Computed values

With r²SCAN, we obtain for cubic Pd6ScO8 (Fm-3m) a plasma frequency of 1.46 eV, a root-mean-square Fermi velocity of 1.44 ×10⁵ m/s and an interconnect figure of merit ρλ of 35.0 ×10⁻¹⁶ Ω m².